DFT results

| Crystal | Space group | Method | Remark | Result |
|---|---|---|---|---|
| ZnLi2GeS4 | I-42m, No. 121 | r2SCAN+D3(BJ)-ATM | doubtful | reciprocal of the direction-averaged inverse hole effective mass 1.351 mₑ |
| CoIr3Sb4Te4 | R3 | DD-r2SCANH | - | calculated bandgap energy 1.02 eV |
| In2Al5Sb7 | R3m | r²SCAN | - | conduction-band effective mass 0.19 mₑ |
| Zn5CuPt2 | I4/mmm, No. 139 | r²SCAN | - | room-temperature resistivity 9.8 μΩ-cm |